When KCo2RhCl8 (space group R-3) is calculated with r²SCAN+U+rVV10 shifted to the HSE06 gap, the direct absorption edge (α = 1 μm⁻¹) is 2.99 eV, the calculated excess of the optical onset over the energy gap is 0.02 eV, the direct absorption edge (α = 10 μm⁻¹) is 3.22 eV, the direct absorption coefficient at 589 nm is 0.00 per μm and the theoretical maximum power conversion efficiency of a 0.5 μm thick solar cell from direct absorption is 4.6 %.
When AlTeBr (space group C2/m) is calculated with r²SCAN+rVV10 shifted to the HSE06 gap, the direct absorption edge (α = 1 μm⁻¹) is 3.66 eV, the calculated excess of the optical onset over the energy gap is 0.75 eV, the direct absorption edge (α = 10 μm⁻¹) is 3.87 eV, the direct absorption coefficient at 589 nm is 0.00 per μm and the theoretical maximum power conversion efficiency of a 0.5 μm thick solar cell from direct absorption is 1.1 %.
When K2SnF6 (space group P-3m1) is calculated with r²SCAN shifted to the HSE06 gap, the direct absorption edge (α = 1 μm⁻¹) is 8.09 eV, the calculated excess of the optical onset over the energy gap is 0.23 eV, the direct absorption edge (α = 10 μm⁻¹) is 8.48 eV, the direct absorption coefficient at 589 nm is 0.00 per μm and the theoretical maximum power conversion efficiency of a 0.5 μm thick solar cell from direct absorption is 0.0 %.
We ran r²SCAN shifted to the HSE06 gap on LiAtO3 (space group P6_3) and found that its direct absorption edge (α = 1 μm⁻¹) is 4.36 eV, its calculated excess of the optical onset over the energy gap is 0.46 eV, its direct absorption edge (α = 10 μm⁻¹) is 4.52 eV, its direct absorption coefficient at 589 nm is 0.00 per μm and its theoretical maximum power conversion efficiency of a 0.5 μm thick solar cell from direct absorption is 0.0 %.